First-principles data

* one Ne atom on free-standing monolayer 1H-MoS2 with two neighbouring S vacancies in the upper face, transition-state structure for through-plane transport: r²SCAN+rVV10 (remark: bonds of the sheet break open; new bonds form within the sheet) average in-plane outward relaxation of the nearest Mo atoms away from the guest 1.07 Å, maximum atomic displacement in the sheet 1.20 Å, energy cost of deforming the sheet 5.43 eV, total magnetic moment 0.00 Bohr magnetons
* one Kr atom on free-standing graphene with a ten-atom hole (two fused rings) whose 8 rim atoms each carry one H, transition-state structure for through-plane transport: r²SCAN+rVV10 average in-plane outward relaxation of the nearest C atoms away from the guest 0.08 Å